1. Ta3Cr in P4/mmm: GGA-PBEsol DOS within ~0.2 eV of E_F 1.221 states/eV per atom, average v_F 4.445 10⁵ m/s
2. NiSi in Pmmn, +3% shear strain between [010] and [100]: HSE DOS within ~0.2 eV of E_F 0.204 states/eV per atom, average v_F 7.369 10⁵ m/s, strain-induced change in total energy 4.083 meV/atom, τ_shear 3.976 GPa
3. NiAg8 in I4/mmm: WC DOS within ~0.2 eV of E_F 0.341 states/eV per atom
4. Ca2CuB in R3m: rSCAN DOS within ~0.2 eV of E_F 0.639 states/eV per atom
5. SrGaB2O6 in R-3, +0.5% biaxial strain in the (0001) plane: r²SCAN DOS within ~0.2 eV of E_F 0.736 states/eV per atom, strain-induced change in total energy 0.442 meV/atom, mean in-plane stress (negative in compression) 1.038 GPa
6. Rh2B in Pnnm: r²SCAN DOS within ~0.2 eV of E_F 0.787 states/eV per atom, Drude plasma energy ħω_p averaged over directions 4.753 eV, mean ρ_0 × λ over crystal directions 9.533 10⁻¹⁶ Ω m²
7. Nb2AuC in R-3m: GGA-PBEsol DOS within ~0.2 eV of E_F 0.491 states/eV per atom, average v_F 4.880 10⁵ m/s, arithmetic mean of the Voigt and Reuss shear moduli 91.00 GPa, E_VRH 238.6 GPa, elastic stiffness constant C11 351.4 GPa, elastic stiffness constant C12 119.0 GPa
8. Nb3IrRu2 in P4/mmm: HSE DOS within ~0.2 eV of E_F 0.576 states/eV per atom, arithmetic mean of the Voigt and Reuss shear moduli 88.16 GPa, E_VRH 237.9 GPa, elastic stiffness constant C11 419.6 GPa, elastic stiffness constant C12 173.2 GPa, elastic stiffness constant C13 188.0 GPa
9. Hf2TiS2Se4 in P3m1, -4.5% biaxial strain in the (0001) plane: rVV10 DOS within ~0.2 eV of E_F 0.210 states/eV per atom, strain-induced change in total energy 43.89 meV/atom, mean in-plane stress (negative in compression) -6.844 GPa
10. SrYAg2 in P4/mmm: MS-B86bl (remark: doubtful: the average over energy may be far from the value at the Fermi level itself, and can even change the other way) DOS within ~0.2 eV of E_F 0.787 states/eV per atom
11. HfAgZn in P-6m2: GGA-PBEsol DOS within ~0.2 eV of E_F 0.528 states/eV per atom, average v_F 4.982 10⁵ m/s
12. CuS2 in Pnnm: r²SCAN DOS within ~0.2 eV of E_F 0.423 states/eV per atom, Drude plasma energy ħω_p averaged over directions 4.961 eV, mean ρ_0 × λ over crystal directions 12.32 10⁻¹⁶ Ω m²
13. Ag2ZnSiS2Te2 in Fmm2: vdW-DF-cx DOS within ~0.2 eV of E_F 0.049 states/eV per atom
14. TiTaIr2 in Pm: SG4 DOS within ~0.2 eV of E_F 0.727 states/eV per atom, average v_F 3.513 10⁵ m/s
15. Sc3Au2Zn in P4/mmm: HSE DOS within ~0.2 eV of E_F 0.474 states/eV per atom, arithmetic mean of the Voigt and Reuss shear moduli 41.90 GPa, E_VRH 109.4 GPa, elastic stiffness constant C11 136.4 GPa, elastic stiffness constant C12 82.71 GPa, elastic stiffness constant C13 78.86 GPa
16. MgCdPd3Si in R3m: HSE DOS within ~0.2 eV of E_F 0.143 states/eV per atom, arithmetic mean of the Voigt and Reuss shear moduli 51.48 GPa, E_VRH 136.4 GPa, elastic stiffness constant C11 201.4 GPa, elastic stiffness constant C12 89.01 GPa, elastic stiffness constant C13 85.46 GPa
17. Ba2CdSbO6 in Fm-3m: HSE DOS within ~0.2 eV of E_F 0.647 states/eV per atom
18. Pd2Cu in P63/mmc: HSE DOS within ~0.2 eV of E_F 0.681 states/eV per atom
19. TaNb2Cr2Mo in Cmmm: r²SCAN DOS within ~0.2 eV of E_F 0.765 states/eV per atom
20. LaScPd2 in P4/mmm: r2SCAN+SOC DOS within ~0.2 eV of E_F 0.889 states/eV per atom, average v_F 4.347 10⁵ m/s
21. Nb2VB4 in Immm: DFT-LDA DOS within ~0.2 eV of E_F 0.384 states/eV per atom
22. Sr2Ir3Ge in R-3m: HISS DOS within ~0.2 eV of E_F 0.414 states/eV per atom
23. Nb3W2 in I4/mmm: HSE DOS within ~0.2 eV of E_F 0.739 states/eV per atom
24. Mn2CoGa in F-43m, +0.8% biaxial strain in the (111) plane: r²SCAN DOS within ~0.2 eV of E_F 0.287 states/eV per atom, average v_F 6.010 10⁵ m/s, spin polarization near E_F 49.40 %, largest atomic spin magnetic moment 3.682 μB, strain-induced change in total energy 1.701 meV/atom, mean in-plane stress (negative in compression) 2.639 GPa
25. HfCoGe2Si2 in R3m: SCAN+rVV10 DOS within ~0.2 eV of E_F 0.247 states/eV per atom
26. Pt2AuCu5 in I4/mmm: GGA-PBEsol DOS within ~0.2 eV of E_F 0.373 states/eV per atom, arithmetic mean of the Voigt and Reuss shear moduli 62.26 GPa, E_VRH 169.1 GPa, elastic stiffness constant C11 303.5 GPa, elastic stiffness constant C12 123.8 GPa, elastic stiffness constant C13 178.0 GPa
27. AuCuIn4 in P4/mmm, +1% biaxial strain in the (110) plane: HSE DOS within ~0.2 eV of E_F 0.299 states/eV per atom, strain-induced change in total energy 1.630 meV/atom, mean in-plane stress (negative in compression) 1.072 GPa
28. MgRh3In2 in P-3m1: r2SCAN+SOC DOS within ~0.2 eV of E_F 0.241 states/eV per atom
29. Sc2ZnIn in Fm-3m: rVV10 DOS within ~0.2 eV of E_F 0.844 states/eV per atom, average v_F 2.554 10⁵ m/s
30. ZrNbCSi in P-3m1: WC DOS within ~0.2 eV of E_F 0.402 states/eV per atom
31. HfPtPdCu in I-4m2: BEEF-vdW DOS within ~0.2 eV of E_F 0.391 states/eV per atom, average v_F 5.298 10⁵ m/s
32. Hf2CdN in Cmcm: r²SCAN DOS within ~0.2 eV of E_F 0.385 states/eV per atom